Within the study of a defect (r2SCAN, against HSE06's band edges), interstitial Ni in Ga2SnO4 (Ama2) is found to have a formation energy of the defect with the Fermi level at mid-gap, under growth conditions that favour it of 2.24 eV and a ΔEf of the interstitial (EF at mid-gap, μ of the pure element) of 1.82 eV. Within the study of a defect (r2SCAN+rVV10, against HSE06's band edges), Fe on Si's site in Ag2MgSiTe4 (I-42m) is found to have a formation energy of the defect with the Fermi level at mid-gap, under growth conditions that favour it of 1.06 eV. Within the study of a defect (r2SCAN, against HSE06's band edges), the silver interstitial in BaSr3Ti4O12 (I4mm, no. 107) is found to have a formation energy of the defect with the Fermi level at mid-gap, under growth conditions that favour it of 4.64 eV and a ΔEf of the interstitial (EF at mid-gap, μ of the pure element) of 4.64 eV. Within the study of a defect (r2SCAN, against HSE06's band edges), Hf on P's site in MgP2 (Pna21) is found to have a formation energy of the defect with the Fermi level at mid-gap, under growth conditions that favour it of 4.35 eV and a formation energy of the defect on its preferred site (Fermi level at midgap, most favourable chemical potentials) of 4.35 eV.